{"compound": "dangling bond on oxygen bridging two hafnium atoms, with hydrogen introduced, near the interface of an amorphous HfO2 film on a single layer of MoS2", "system": "at a depth of 1.4 Å in amorphous HfO2 from interface 2", "method": "r²SCAN+rVV10", "remark": "one site in one model; shallow levels aren't counted; a lower structure may be missing", "stable net charge for a Fermi energy anywhere between the band edges of the MoS2 monolayer [e]": 0.00}
{"compound": "O dangling bond with a single Si back neighbor near the interface of an amorphous SiO2 film on monolayer MoS2", "system": "at a depth of 1.1 Å in amorphous SiO2 from interface 1", "method": "TASK", "remark": "one site in one model; shallow levels aren't counted; a charge that is stable in HSE06 wasn't tried in r2SCAN", "stable net charge for a Fermi energy anywhere between the band edges of the MoS2 monolayer [e]": -1}